When a metal with a share of the trapped electrons at interstitial H (charge -1; with two electrons trapped on metals) in amorphous mixed oxide of indium, gallium and zinc in the atomic proportions 1:4:1 is calculated with LAK ΔSCF on r²SCAN geometries (remark: not checked against measurements; a learned potential made the glass; some sites may ionize in a larger cell; most sites include a lasting rearrangement of the glass; most sites are probably less stable than at charge +1), the Ga 2p binding energy shift scatter (1σ, 17 sites where the selected atom is Ga) is 0.33 eV.